{"compound": "t-ZrO2:Ca (P42/nmc) with 6.25% Ca on the cation sublattice and 3.12% charge-compensating V_O on the O sublattice", "system": "clamped to the polar phase's (001) plane at -2% biaxial strain, in its own lowest orientation, one quasi-random Zr30Ca2O62 cell", "method": "r²SCAN+rVV10", "remark": "not checked against measurements", "shortest edge of the pseudocubic cell [Å]": 4.989, "middle edge of the pseudocubic cell [Å]": 5.116, "longest edge of the pseudocubic cell [Å]": 5.198}
{"compound": "t-ZrO2:Al (P42/nmc) with 6.25% Al on the cation sublattice and 1.56% charge-compensating V_O on the O sublattice", "system": "clamped to the polar phase's (111) plane at -2% biaxial strain, in its own lowest orientation, one quasi-random Zr30Al2O63 cell", "method": "DFT (LDA)", "remark": "not checked against measurements", "shortest edge of the pseudocubic cell [Å]": 5.004, "middle edge of the pseudocubic cell [Å]": 5.012, "longest edge of the pseudocubic cell [Å]": 5.123}
{"compound": "Te-substituted ZrO2 (monoclinic, P21/c) with a Te cation fraction of 6.25%", "system": "stress-free, one quasi-random Zr30Te2O64 cell", "method": "DFT (PBEsol)", "remark": "not checked against measurements", "shortest edge of the pseudocubic cell [Å]": 5.148, "middle edge of the pseudocubic cell [Å]": 5.214, "longest edge of the pseudocubic cell [Å]": 5.326}
{"compound": "ZrO2, tetragonal, S.G. P42/nmc, 12.5% of cation sites occupied by Ge", "system": "stress-free, one quasi-random Zr28Ge4O64 cell", "method": "DFT (r2SCAN)", "remark": "not checked against measurements; the tetragonal cell is distorted, and is tetragonal only on average", "shortest edge of the pseudocubic cell [Å]": 5.048, "middle edge of the pseudocubic cell [Å]": 5.065, "longest edge of the pseudocubic cell [Å]": 5.264}
{"compound": "tetragonal (P42/nmc) Hf0.5Zr0.5O2 with Ca on 3.12% of the cation sites and compensating vacancies on 1.56% of the O sites", "system": "clamped to the polar phase's (111) plane at +2% biaxial strain, in its own lowest orientation, one quasi-random Zr16Hf15CaO63 cell", "method": "DFT (PBEsol)", "remark": "not checked against measurements; the tetragonal cell is distorted, and is tetragonal only on average", "shortest edge of the pseudocubic cell [Å]": 5.091, "middle edge of the pseudocubic cell [Å]": 5.092, "longest edge of the pseudocubic cell [Å]": 5.214}
{"compound": "Ti-substituted Pbca Hf0.5Zr0.5O2 (antipolar orthorhombic), Ti/(all cations) = 6.25%", "system": "clamped to the polar phase's (111) plane at 0% biaxial strain, in its own lowest orientation, one quasi-random Hf15Zr15Ti2O64 cell", "method": "r²SCAN+rVV10", "remark": "not checked against measurements", "shortest edge of the pseudocubic cell [Å]": 5.001, "middle edge of the pseudocubic cell [Å]": 5.053, "longest edge of the pseudocubic cell [Å]": 5.231}
{"compound": "tetragonal Hf0.5Zr0.5O2 (P42/nmc) with cation sites 3.12% occupied by Si and O sites 1.56% vacant, uncompensated", "system": "stress-free, one quasi-random Zr16Hf15SiO63 cell", "method": "hybrid DFT (HSE06)", "remark": "not checked against measurements", "shortest edge of the pseudocubic cell [Å]": 5.058, "middle edge of the pseudocubic cell [Å]": 5.060, "longest edge of the pseudocubic cell [Å]": 5.185}
{"compound": "antipolar orthorhombic (Pbca) HfO2 doped with 3.12 cat.% Mg, charge-compensated by oxygen vacancies on 1.56% of the O sites", "system": "clamped to the polar phase's (001) plane at +1% biaxial strain, in its own lowest orientation, one quasi-random Hf31MgO63 cell", "method": "DFT (r2SCAN)", "remark": "not checked against measurements", "shortest edge of the pseudocubic cell [Å]": 4.975, "middle edge of the pseudocubic cell [Å]": 5.078, "longest edge of the pseudocubic cell [Å]": 5.291}